DFT results

| crystal | symmetry | system | functional | remark | result | expt. |
|---|---|---|---|---|---|---|
| B2 AlCo | - | at a pressure of 3 GPa | r²SCAN | - | V/N 11.1 Å3/atom | - |
| wurtzite AlSb | P63mc | - | DFT-LDA | - | directionally averaged hole effective mass (harmonic mean) 0.214 m0 | AlSb (zincblende, F-43m): hole mass = 0.4 m_e (300 K) |
| O6Pb2TiZr | Pmm2 | +4.5% biaxial strain in (001), no Poisson relaxation | HSE | doubtful: the cells may differ in a second way, such as a distortion that only some of them made, so their differences needn't come from the stated change | computed band gap 3.63 eV | - |
| Ga3NO3 | P63/m | biaxially strained by +1.2% in the (10-10) plane | PET-MAD-S 1.6 (machine-learned potential) | - | V/N 13.2 Å3/atom | - |
| S4SnZr | - | nanosheet | r²SCAN | - | conduction band minimum below the vacuum level 6.26 eV | - |
| As2B4PSb | P-42m | - | PET-OMat-S (machine-learned potential) | - | V/N 14.4 Å3/atom | - |
| Ir3RuSi8 | C2/m | - | PET-OMat-S (machine-learned potential) | - | modulus of rigidity (Hill average) 46.06 GPa; VRH-averaged elastic modulus E 127.4 GPa | - |
| cubic Si2Sr | - | - | GGA-PBE | - | bulk modulus 58 GPa | bulk modulus = 50.3 GPa (Si2Sr type) |
| Mo2RhRu3W2 | Pm | -3.6% [100] uniaxial strain | PET-OMat-S (machine-learned potential) | - | V/N 14.8 Å3/atom | - |
| Mg2CdZnSe4 | P4/mmm | -0.75% biaxial strain in the (110) plane | SevenNet-0 (machine-learned potential) | - | V/N 21.3 Å3/atom | - |
| S3SeZr2 | - | nanosheet, biaxial in-plane strain ε = +0.8% | r²SCAN | doubtful | m_e* 3.31 m0 | - |
| HgGe2Br6 | P-3m1 | - | MACE-MPA-0 (machine-learned potential) | doubtful: it includes the strain energy of another functional's geometry | formation enthalpy -0.67 eV atom⁻¹ | - |